Simulation summary

We ran harmonic transition-state theory on RPBE//rev-vdW-DF2 on the reaction N2* → 2 N* on Mo(110) precovered with 10.7 F per nm² (1.12 nm² cell) (remark: the layer rearranges into a higher form than its reference, and a lower one may exist; the layer has a lower arrangement that the search missed) and found that its log10 of the forward rate constant in s⁻¹ (200 °C) is 4.7, its log10 of the forward rate constant in s⁻¹ (300 °C) is 6.2, its log10 of the forward rate constant in s⁻¹ (400 °C) is 7.3 and its log10 of the backward rate constant in s⁻¹ (300 °C, per site at unit coverages) is -11.3.